First-principles data

crystal & space group & theory & formation energy referenced to the Pm$\bar{3}$m phases of Ba$_{3}$SnO and Sr$_{3}$SnO [meV/atom] \\
\hline
BaSr2SnO & P4/mmm & MS0 & 22.69 \\